La4Bi3Te [I4/mmm] by r2SCAN+rVV10 -> E_form -1.47 eV per atom
B3Ru7 [P6_3mc, hexagonal], single arsenic impurity atom by DFT-r2SCAN -> enthalpy of dissolution per As atom 1.28 eV, E_sol(As) at the solubility limit 1.96 eV, misfit volume of As 1.6 Å^3